DFT results

Task: estimate the r2SCAN+rVV10 result for B2AsP (#160).
Answer: mean atomic volume 12.6 Å³ per atom

Q: What does r2SCAN give for Sc2AsP (#227)?
A: The mean atomic volume is 19.6 Å³ per atom.